DFT results

Compound, Symmetry, System, Theory, Remark, Result
ScGe, Cmcm, -, r2SCAN meta-GGA, not checked against measurements, ballistic conductance per unit area across the (111) plane 0.562 ×10¹⁵ S/m²; average Sharvin conductance per unit area over all plane orientations 0.472 ×10¹⁵ S/m²
hexagonal PdBi, P63/mmc, -, RPBE, not checked against measurements, ballistic conductance per unit area across the (0001) plane 0.688 ×10¹⁵ S/m²; ballistic conductance per unit area across the (10-10) plane 0.728 ×10¹⁵ S/m²; ballistic conductance per unit area across the (11-20) plane 0.752 ×10¹⁵ S/m²; ballistic conductance per unit area across the (10-11) plane 0.706 ×10¹⁵ S/m²; average Sharvin conductance per unit area over all plane orientations 0.706 ×10¹⁵ S/m²
B2 PdAl, Pm-3m, r2SCAN structure, r2SCAN + SOC, -, ballistic conductance per unit area across the (001) plane 0.897 ×10¹⁵ S/m²; ballistic conductance per unit area across the (110) plane 0.916 ×10¹⁵ S/m²; ballistic conductance per unit area across the (111) plane 0.951 ×10¹⁵ S/m²
BaIn2, Imma, "r2SCAN structure, axes a < b < c", DFT (PBEsol), -, ballistic conductance per unit area across the (001) plane 0.124 ×10¹⁵ S/m²; ballistic conductance per unit area across the (100) plane 0.176 ×10¹⁵ S/m²; ballistic conductance per unit area across the (010) plane 0.119 ×10¹⁵ S/m²; ballistic conductance per unit area across the (110) plane 0.167 ×10¹⁵ S/m²; ballistic conductance per unit area across the (101) plane 0.170 ×10¹⁵ S/m²; ballistic conductance per unit area across the (011) plane 0.127 ×10¹⁵ S/m²
tetragonal Zr2Au2In, P4/mbm, r2SCAN-relaxed structure, LAK, -, ballistic conductance per unit area across the (001) plane 0.505 ×10¹⁵ S/m²; ballistic conductance per unit area across the (100) plane 0.314 ×10¹⁵ S/m²; ballistic conductance per unit area across the (110) plane 0.301 ×10¹⁵ S/m²; ballistic conductance per unit area across the (101) plane 0.491 ×10¹⁵ S/m²; ballistic conductance per unit area across the (111) plane 0.472 ×10¹⁵ S/m²
rhombohedral Lu3Pt4, R-3, r2SCAN-relaxed structure, LAK, -, ballistic conductance per unit area across the (0001) plane 0.317 ×10¹⁵ S/m²; ballistic conductance per unit area across the (10-10) plane 0.295 ×10¹⁵ S/m²; ballistic conductance per unit area across the (11-20) plane 0.296 ×10¹⁵ S/m²; ballistic conductance per unit area across the (10-11) plane 0.315 ×10¹⁵ S/m²
LaPd2Sb2, P4/nmm, r2SCAN structure, DFT (PBEsol), -, ballistic conductance per unit area across the (001) plane 0.250 ×10¹⁵ S/m²; ballistic conductance per unit area across the (100) plane 0.386 ×10¹⁵ S/m²; ballistic conductance per unit area across the (110) plane 0.373 ×10¹⁵ S/m²; ballistic conductance per unit area across the (101) plane 0.377 ×10¹⁵ S/m²; ballistic conductance per unit area across the (111) plane 0.366 ×10¹⁵ S/m²
CuS2, Pnnm, "r2SCAN structure, axes c < a < b", r2SCAN meta-GGA, -, ballistic conductance per unit area across the (001) plane 0.584 ×10¹⁵ S/m²; ballistic conductance per unit area across the (100) plane 0.711 ×10¹⁵ S/m²; ballistic conductance per unit area across the (010) plane 0.492 ×10¹⁵ S/m²; ballistic conductance per unit area across the (110) plane 0.664 ×10¹⁵ S/m²; ballistic conductance per unit area across the (101) plane 0.614 ×10¹⁵ S/m²; ballistic conductance per unit area across the (011) plane 0.583 ×10¹⁵ S/m²
A15 V3Sb, Pm-3n, r2SCAN-relaxed structure, r2SCAN meta-GGA, -, ballistic conductance per unit area across the (001) plane 0.233 ×10¹⁵ S/m²; ballistic conductance per unit area across the (110) plane 0.242 ×10¹⁵ S/m²; ballistic conductance per unit area across the (111) plane 0.245 ×10¹⁵ S/m²
HfOsGe, P-62m, r2SCAN structure, DFT (PBEsol), -, ballistic conductance per unit area across the (0001) plane 0.757 ×10¹⁵ S/m²; ballistic conductance per unit area across the (10-10) plane 0.235 ×10¹⁵ S/m²; ballistic conductance per unit area across the (11-20) plane 0.233 ×10¹⁵ S/m²; ballistic conductance per unit area across the (10-11) plane 0.660 ×10¹⁵ S/m²
hexagonal ZrTe, P-6m2, r2SCAN-relaxed structure, r2SCAN + SOC, "its Fermi surface is small, so slight doping could change this greatly", ballistic conductance per unit area across the (0001) plane 0.0460 ×10¹⁵ S/m²; ballistic conductance per unit area across the (10-10) plane 0.0364 ×10¹⁵ S/m²; ballistic conductance per unit area across the (11-20) plane 0.0367 ×10¹⁵ S/m²; ballistic conductance per unit area across the (10-11) plane 0.0449 ×10¹⁵ S/m²
orthorhombic Pt5Al3, Pbam, "DFT-r2SCAN optimised structure, c0 < a0 < b0", LAK, -, ballistic conductance per unit area across the (001) plane 0.342 ×10¹⁵ S/m²; ballistic conductance per unit area across the (100) plane 0.313 ×10¹⁵ S/m²; ballistic conductance per unit area across the (010) plane 0.445 ×10¹⁵ S/m²; ballistic conductance per unit area across the (110) plane 0.353 ×10¹⁵ S/m²; ballistic conductance per unit area across the (101) plane 0.333 ×10¹⁵ S/m²; ballistic conductance per unit area across the (011) plane 0.366 ×10¹⁵ S/m²
tetragonal Cu2As, P4/nmm, r2SCAN-relaxed structure, r2SCAN + SOC, -, ballistic conductance per unit area across the (001) plane 0.609 ×10¹⁵ S/m²; ballistic conductance per unit area across the (100) plane 0.767 ×10¹⁵ S/m²; ballistic conductance per unit area across the (110) plane 0.762 ×10¹⁵ S/m²; ballistic conductance per unit area across the (101) plane 0.717 ×10¹⁵ S/m²; ballistic conductance per unit area across the (111) plane 0.740 ×10¹⁵ S/m²
BaPtSi3, I4mm, r2SCAN structure, r2SCAN + SOC, -, ballistic conductance per unit area across the (001) plane 0.336 ×10¹⁵ S/m²; ballistic conductance per unit area across the (100) plane 0.460 ×10¹⁵ S/m²; ballistic conductance per unit area across the (110) plane 0.449 ×10¹⁵ S/m²; ballistic conductance per unit area across the (101) plane 0.448 ×10¹⁵ S/m²; ballistic conductance per unit area across the (111) plane 0.444 ×10¹⁵ S/m²
YRh2Ge2, I4/mmm, r2SCAN structure, r2SCAN meta-GGA, -, ballistic conductance per unit area across the (001) plane 0.560 ×10¹⁵ S/m²; ballistic conductance per unit area across the (100) plane 0.401 ×10¹⁵ S/m²; ballistic conductance per unit area across the (110) plane 0.388 ×10¹⁵ S/m²; ballistic conductance per unit area across the (101) plane 0.427 ×10¹⁵ S/m²; ballistic conductance per unit area across the (111) plane 0.412 ×10¹⁵ S/m²
I, Immm, "r2SCAN structure, axes a < b < c", r2SCAN meta-GGA, "without dispersion, so weakly bound layers or chains may lie too far apart; the lattice has imaginary phonons at 295 K in one or more functionals", ballistic conductance per unit area across the (111) plane 0.608 ×10¹⁵ S/m²
L12 Pt3Zn, Pm-3m, r2SCAN-relaxed structure, HSE06 hybrid DFT, -, ballistic conductance per unit area across the (001) plane 0.997 ×10¹⁵ S/m²; ballistic conductance per unit area across the (110) plane 0.990 ×10¹⁵ S/m²; ballistic conductance per unit area across the (111) plane 1.01 ×10¹⁵ S/m²
orthorhombic HfCoP, Pnma, "after r2SCAN structural relaxation, unit cell with b < a < c", r2SCAN meta-GGA, "its Fermi surface is small, so slight doping could change this greatly", ballistic conductance per unit area across the (111) plane 0.0554 ×10¹⁵ S/m²
rock-salt TiN, Fm-3m, r2SCAN-relaxed structure, r2SCAN meta-GGA, -, ballistic conductance per unit area across the (001) plane 1.13 ×10¹⁵ S/m²; ballistic conductance per unit area across the (110) plane 1.26 ×10¹⁵ S/m²; ballistic conductance per unit area across the (111) plane 1.32 ×10¹⁵ S/m²
C40 NbSi2, P6222, -, DFT (PBEsol), not checked against measurements, ballistic conductance per unit area across the (0001) plane 0.369 ×10¹⁵ S/m²; ballistic conductance per unit area across the (10-10) plane 0.364 ×10¹⁵ S/m²; ballistic conductance per unit area across the (11-20) plane 0.375 ×10¹⁵ S/m²; ballistic conductance per unit area across the (10-11) plane 0.392 ×10¹⁵ S/m²; average Sharvin conductance per unit area over all plane orientations 0.385 ×10¹⁵ S/m²
ScGe2, Cmcm, "r2SCAN structure, axes c < a < b", DFT (PBEsol), -, ballistic conductance per unit area across the (111) plane 0.634 ×10¹⁵ S/m²
cubic LiPt7, Fm-3m, -, r2SCAN + SOC, not checked against measurements, ballistic conductance per unit area across the (001) plane 1.18 ×10¹⁵ S/m²; ballistic conductance per unit area across the (110) plane 1.20 ×10¹⁵ S/m²; ballistic conductance per unit area across the (111) plane 1.15 ×10¹⁵ S/m²; average Sharvin conductance per unit area over all plane orientations 1.19 ×10¹⁵ S/m²
trigonal LaAl2Ge2, P-3m1, r2SCAN-relaxed structure, LAK, -, ballistic conductance per unit area across the (0001) plane 0.170 ×10¹⁵ S/m²; ballistic conductance per unit area across the (10-10) plane 0.484 ×10¹⁵ S/m²; ballistic conductance per unit area across the (11-20) plane 0.486 ×10¹⁵ S/m²; ballistic conductance per unit area across the (10-11) plane 0.434 ×10¹⁵ S/m²
rutile NbO2, -, r2SCAN-relaxed structure, LAK, the lattice has imaginary phonons at 295 K in one or more functionals, ballistic conductance per unit area across the (001) plane 0.900 ×10¹⁵ S/m²; ballistic conductance per unit area across the (100) plane 0.418 ×10¹⁵ S/m²; ballistic conductance per unit area across the (110) plane 0.405 ×10¹⁵ S/m²; ballistic conductance per unit area across the (101) plane 0.832 ×10¹⁵ S/m²; ballistic conductance per unit area across the (111) plane 0.783 ×10¹⁵ S/m²
cubic ScPt2Sn, Fm-3m, r2SCAN-relaxed structure, HSE06 hybrid DFT, the lattice has imaginary phonons at 295 K in one or more functionals, ballistic conductance per unit area across the (001) plane 0.647 ×10¹⁵ S/m²; ballistic conductance per unit area across the (110) plane 0.683 ×10¹⁵ S/m²; ballistic conductance per unit area across the (111) plane 0.698 ×10¹⁵ S/m²
Hf3Ni2Si3, Cmcm, "r2SCAN structure, axes a < b < c", DFT (PBEsol), -, ballistic conductance per unit area across the (001) plane 0.450 ×10¹⁵ S/m²; ballistic conductance per unit area across the (100) plane 0.306 ×10¹⁵ S/m²; ballistic conductance per unit area across the (010) plane 0.444 ×10¹⁵ S/m²; ballistic conductance per unit area across the (110) plane 0.338 ×10¹⁵ S/m²; ballistic conductance per unit area across the (101) plane 0.326 ×10¹⁵ S/m²; ballistic conductance per unit area across the (011) plane 0.441 ×10¹⁵ S/m²
hexagonal YNb6Sn6, P6/mmm, r2SCAN-relaxed structure, r2SCAN + SOC, -, ballistic conductance per unit area across the (0001) plane 0.119 ×10¹⁵ S/m²; ballistic conductance per unit area across the (10-10) plane 0.154 ×10¹⁵ S/m²; ballistic conductance per unit area across the (11-20) plane 0.158 ×10¹⁵ S/m²; ballistic conductance per unit area across the (10-11) plane 0.149 ×10¹⁵ S/m²
Zr5AlPb3, P63/mcm, r2SCAN structure, r2SCAN meta-GGA, -, ballistic conductance per unit area across the (0001) plane 0.470 ×10¹⁵ S/m²; ballistic conductance per unit area across the (10-10) plane 0.222 ×10¹⁵ S/m²; ballistic conductance per unit area across the (11-20) plane 0.223 ×10¹⁵ S/m²; ballistic conductance per unit area across the (10-11) plane 0.405 ×10¹⁵ S/m²
Y5Ge3, P63/mcm, r2SCAN structure, LAK, -, ballistic conductance per unit area across the (0001) plane 0.195 ×10¹⁵ S/m²; ballistic conductance per unit area across the (10-10) plane 0.152 ×10¹⁵ S/m²; ballistic conductance per unit area across the (11-20) plane 0.151 ×10¹⁵ S/m²; ballistic conductance per unit area across the (10-11) plane 0.187 ×10¹⁵ S/m²
hexagonal SrIn3, P63/mmc, r2SCAN-relaxed structure, HSE06 hybrid DFT, -, ballistic conductance per unit area across the (0001) plane 0.642 ×10¹⁵ S/m²; ballistic conductance per unit area across the (10-10) plane 0.443 ×10¹⁵ S/m²; ballistic conductance per unit area across the (11-20) plane 0.460 ×10¹⁵ S/m²; ballistic conductance per unit area across the (10-11) plane 0.606 ×10¹⁵ S/m²
orthorhombic Ru2P, Pnma, "after r2SCAN structural relaxation, unit cell with b < a < c", r2SCAN meta-GGA, -, ballistic conductance per unit area across the (111) plane 0.354 ×10¹⁵ S/m²
NbPt3, Pmmn, "r2SCAN structure, axes a < c < b", LAK, -, ballistic conductance per unit area across the (001) plane 0.308 ×10¹⁵ S/m²; ballistic conductance per unit area across the (100) plane 0.546 ×10¹⁵ S/m²; ballistic conductance per unit area across the (010) plane 0.574 ×10¹⁵ S/m²; ballistic conductance per unit area across the (110) plane 0.551 ×10¹⁵ S/m²; ballistic conductance per unit area across the (101) plane 0.471 ×10¹⁵ S/m²; ballistic conductance per unit area across the (011) plane 0.462 ×10¹⁵ S/m²